Simulation summary

At the r²SCAN+rVV10 level, the etch step (*Ge)2GeF2 + H2O(g) → (*Ge)GeF2(OH) + *GeH (H2O breaking the Ge-Ge back bond; once the site has reacted with 1 HF) on Ge(111) with a single hydrogen atom chemisorbed on each first-layer germanium atom (1.25 nm² slab model) shows a Ge-O distance at the transition state (a bond that the reaction forms) of 1.90 Å, a Ge-H distance at the transition state (a bond that the reaction forms) of 1.80 Å, a O-H distance at the transition state (a bond that the reaction breaks) of 1.20 Å, a Ge-Ge distance at the transition state (a bond that the reaction breaks) of 3.57 Å and a lower bound on the transition state's imaginary frequency of 716 cm-1.